formula; symmetry; system; method; remark; result; experimental value
ThRuSi3; I4mm; neutral vacant silicon site (VSi) (5-fold site), 25-atom cell; DFT (r2SCAN); -; "average outward relaxation of the first-neighbor shell around the defect 0.150 angstrom; maximum host-atom displacement 0.233 angstrom"; -
hexagonal gadolinia; -; (11-20) face, 3.7 Å film; DFT-PBEsol; -; EA 1.89 eV; Gd2O3 (Ia-3): electron affinity 2.5 eV
Hf3Ge2; P4/mbm; V substituting for Ge, 1 in 12; DFT-PBEsol; -; density of states within about 0.4 eV of the Fermi energy 0.674 states/eV per atom; -
RuNiGe4; Fmmm; neutral vacant ruthenium site (VRu), 24-atom cell, from the pure elements; GAM; doubtful: it includes the strain energy of another functional's geometry; energy of formation 2.07 eV; -
CaZn4Si3; P4/mmm; neutral interstitial calcium (Ca_i), 32-atom cell; r²SCAN+rVV10; -; density of states within about 0.4 eV of the Fermi energy 0.197 states/eV per atom; -
Sc4As3Te; Cmmm; Zr substituting for Sc (next to 5 As and 1 Te), 1 in 16; r²SCAN+SOC; doubtful: it includes the strain energy of another functional's geometry; substitutional energy 0.77 eV; -
Co3PtPd2; C2/m; -; HSE12s; -; calculated band-gap energy 0.00 eV; -
Ba2CaZn11; Immm; -; DFT-PBEsol; doubtful: the cells may differ in a second way, such as a distortion that only some of them made, so their differences needn't come from the stated change; bulk modulus K 44 GPa; -
BaSnS3; Pnma; (0 0 1) face, 14.5 Å film; DFT (r2SCAN); -; surface energy σ 0.62 J/m²; -
V4W3Cr; P4/mmm; (1 1 0) face, 6.4 Å film; DFT-PBEsol; -; work function φ 4.89 eV; -
TiW2Mo4Al; R-3m; neutral tungsten-on-titanium antisite (WTi), 32-atom cell; DFT-PBEsol; -; density of states within about 0.4 eV of the Fermi energy 0.755 states/eV per atom; -
Rb2AuBi; Cmcm; Mn substituting for Au, 1 in 8; DFT (r2SCAN); -; substitutional energy 1.17 eV; -
Pd2AuGa2; P4/mbm; cadmium at the gold position (CdAu), 1 in 6; hybrid DFT (HSE06); doubtful; density of states within about 0.4 eV of the Fermi energy 0.206 states/eV per atom; -
Sn2Pt2S3Se5; P3m1; neutral Sn vacancy (site 2 of 2), 48-atom cell, from the pure elements; hybrid DFT (HSE06); doubtful: it includes the strain energy of another functional's geometry; energy of formation 4.59 eV; -
RhCoCuAl3; Amm2; (0 1 0) face, 8.3 Å film; PBEsol+DMFT; -; calculated band-gap energy 0.00 eV; -
HfNb3CN2; Imm2; -; MACE-MPA-0 (machine-learned potential); without LO-TO splitting; top zone-centre optical mode 558 cm^-1; -